Simulation summary

At the HSE06 ΔSCF on r2SCAN geometries level, an O atom (neighbours In at 2.10 Å (which has 5 O), In at 2.22 Å (6 O), In at 2.24 Å (5 O), In at 2.39 Å (6 O)) in InGaZnO₄ with an amorphous structure (defect-free, quenched sample 2) (remark: not checked against measurements; a learned potential made the glass) shows a ΔEB(O 1s) with respect to the pristine-film O average of 0.24 eV. According to PBEsol ΔSCF on r2SCAN geometries, V_Si–Hᵢ in low quartz (SiO₂) (charge -1, atom: O with 1 Si at 1.56 Å, 1.4 Å from the defect) (remark: such values missed their lab check) has a binding-energy shift of the O 1s photoemission peak from its position in the defect-free material of -3.76 eV.